compound; case; functional; remark; electric quadrupole coupling constant C_Q of the O-17 nucleus [MHz]; asymmetry parameter η of the electric field gradient tensor
amorphous InGaZnO4 cooled from the melt at 270 K/ps; "O atom (of a hydroxyl; neighbours In at 2.31 Å (which has 4 O), In at 2.40 Å (6 O), In at 2.46 Å (7 O), In at 2.57 Å (6 O); H at 0.976 Å; 0.98 Å from the defect) at interstitial H (charge -1; as a hydroxyl; nearest metals Zn at 2.3 Å, In at 2.5 Å, In at 2.6 Å, In at 2.7 Å and In at 2.9 Å)"; DFT-r2SCAN; "such values missed their lab check; a learned potential made the glass; metals trap two of the electrons, and in HSE06 such forms are almost never as stable as charge +1"; -5.01; 0.30